Computed values

Crystal, Symmetry, System, Method, Result
Cr2W3N5 (chromium tungsten nitride), P-6m2, -, PET-OMat-S (machine-learned potential), elastic stiffness constant C44 26.65 GPa; νH 0.330
Mg4CuGaO6, P2/m, at 8 GPa, PBEsol, cell volume per atom 9.1 Å³/atom